First-principles data

Within r²SCAN, Sr₃BCNCl₂ (Pnma) is found to have a mean on-site force constant Φii of Sr of 94 N/m, a mean on-site force constant Φii of B of 482 N/m, a mean on-site force constant Φii of C of 276 N/m, a mean on-site force constant Φii of N of 297 N/m and a mean on-site force constant Φii of Cl of 50 N/m. Within r²SCAN+rVV10, MgGaAlTeSe3 (P1) (at 300 K) is found to have a frequency at 50% cumulative lattice thermal conductivity for 100 nm grains of 48 cm^-1 and a frequency at 90% cumulative lattice thermal conductivity for 100 nm grains of 97 cm^-1.